Computed values

CdTe in Pbca, No. 61, (010) surface plane, 13.8 Å film | WC (remark: doubtful: it includes the strain energy of another functional's geometry) | surface energy σ: 0.16 J/m^2
Ag2Ti in P6/mmm, No. 191, (10-11) surface plane, 11.1 Å film | DFT-r2SCAN | vacuum work function: 4.28 eV
Al3Cu2Ru in P4/mmm, No. 123, neutral C at an interstitial site, 24-atom cell, from the pure elements | r²SCAN+SOC | defect formation energy: 2.95 eV
CrB-type NiB, O-for-B substitution, 1 in 12 | DFT-r2SCAN | substitution energy: 0.91 eV
Ag4YMg6 in P-6m2, No. 187 | DFT-HSE06 | electronic density of states near the Fermi level (within about 0.4 eV): 0.372 states/eV per atom
In7Pd2Ca in I4/mmm, No. 139, neutral antisite In on the Pd sublattice, 30-atom cell | DFT-HSE06 | electronic density of states near the Fermi level (within about 0.4 eV): 0.296 states/eV per atom
Ir2Lu2O7 in Fd-3m, No. 227, P-for-O substitution (next to 4 Lu), 1 in 28 | DFT-r2SCAN | substitution energy: 9.20 eV
Rh4YSi2 in P42/mnm, No. 136, neutral antisite Rh on the Si sublattice, 28-atom cell, from the pure elements | DFT-r2SCAN | defect formation energy: 2.79 eV